GaIrRhV [No. 119] / r2SCAN meta-GGA / unscreened free-carrier plasma energy ħω_p 3.73 eV / minimum unscreened plasma energy over polarizations 2.57 eV / lowest plasmon frequency 13.81 eV / percentage of solar radiation absorbed by an opaque slab 42 % / T_lum (film thickness 10 nm) 12 % / spectral width of the hyperbolic regime 0.00 eV